Calculations on a single Ru adatom on Cu(111) with Mg in a quarter of its top layer with r²SCAN+rVV10 (remark: this method missed its lab check on metal adatoms; functionals disagree on its spin; the added element's arrangement is assumed) yield an adsorption energy from the free atom (negative if bound) of -4.051 eV.